Computed values

[r2SCAN+rVV10] OsO4 (I-42m): electric field gradient Vzz at Os = 1.44 ×10²¹ V/m², EFG asymmetry (Os) = 0.00, abs(CQ) for Os = 29.9 MHz, highest pure quadrupole resonance frequency of osmium = 14.9 MHz
[r2SCAN meta-GGA] CaMn2ZrO6 (R3): Curie–Weiss θ = 168 K
[r2SCAN meta-GGA] VIrSrO₆ (C2): electric field gradient Vzz at Ir = 6.54 ×10²¹ V/m², EFG asymmetry (Ir) = 0.60, abs(CQ) for Ir = 129 MHz, highest pure quadrupole resonance frequency of iridium = 68.2 MHz
[r2SCAN + spin-orbit coupling] RbCrSe₂O₈ (P3̄): orbital moment of Cr with magnetisation in the [−0.05 0.06 1] direction = -0.028 μB, orbital moment of Cr with magnetisation in the [1 0.03 0.03] direction = -0.027 μB
[r2SCAN + spin-orbit coupling] ThPSe (P4/nmm) (remark: The undoped crystal's own electrons and holes change the coefficient by 10 μV/K or more up to 10²¹ per cm³ at 300 K, up to 10²¹ at 600 K and up to 10²¹ at 900 K, and the second set's often at heavier doping and lower temperature too. Those values hang on the overlap, and on giving electrons and holes the same relaxation time. r2SCAN can close a real gap): intrinsic a-axis thermopower at 300 K = 0 μV K⁻¹, intrinsic a-axis thermopower at 600 K = 1 μV K⁻¹, intrinsic a-axis thermopower at 900 K = 3 μV K⁻¹
[r2SCAN + spin-orbit coupling] SnGeS₃ (P2₁/c), electrons in the conduction band: maximum PF/τ at 300 K with a Seebeck coefficient of at least 100 μV/K in magnitude = 12 ×10¹⁰ W/(m K² s)
[r2SCAN meta-GGA] PdScBa (P4/nmm): density of electronic states at εF = 0.68 per eV per atom
[r2SCAN meta-GGA] skutterudite Os₄ThAs₁₂, at 600 K: κph = 2.8 W m⁻¹ K⁻¹, lattice thermal conductivity at a grain size of 100 nm = 2.1 W m⁻¹ K⁻¹, lattice contribution to the thermal diffusivity = 1.3 mm²/s, anharmonic phonon line width in % of frequency (heat-capacity-weighted average) = 1.7
[HSE06 hybrid DFT] In₂AuCuS₄ (Fmm2), chromium replacing copper: (+1/0) CTL above the VBM = 1.38 eV, (+1/0) CTL below the CBM = 0.37 eV
[r2SCAN + spin-orbit coupling] YMnAl2 (Cmcm): mL(Y) with spins along the a direction = -0.007 μB, mL(Mn) with spins along the a direction = 0.013 μB, orbital magnetic moment of yttrium with spins along the b axis = -0.005 μB, orbital magnetic moment of manganese with spins along the b axis = 0.012 μB
[r2SCAN meta-GGA] Ir₂HfBa₃O₉ (P6₃/mmc), recoil-free γ-ray resonance absorption by iridium-193: Mössbauer quadrupole splitting of iridium = 6.51 mm/s, electric field gradient Vzz at Ir = 42.2 ×10²¹ V/m², EFG asymmetry (Ir) = 0.00
[HSE06 + spin-orbit coupling] NiPd3S4 (P42/m), holes: maximum PF/τ at 300 K with a Seebeck coefficient of at least 100 μV/K in magnitude = 6.8 ×10¹⁰ W/(m K² s)